* Sr2ZnWO6 in P21/c, (11-3) surface: r²SCAN γ_surf 1.09 J m-2
* Zr2O3 in P-4m2, (001) surface: PBEsol γ_surf 1.36 J m-2
* ScCuSb in #186, (11-20)-oriented surface: PBEsol γ_surf 1.21 J m-2
* Ti7N8 in Fmm2, (010) surface: r²SCAN γ_surf 1.36 J m-2
* ordered Ba0.5Sr0.5Si2 in #62, (001)-oriented surface: r2SCAN+rVV10 γ_surf 0.65 J m-2
* MnAl2Si in #194, (20-23)-oriented surface: r²SCAN γ_surf 1.56 J m-2
* Mg3Ta4O12F2 in P3, (0001) surface: r²SCAN γ_surf 1.32 J m-2
* GeS2 in Fdd2, (101) surface: r²SCAN γ_surf 0.19 J m-2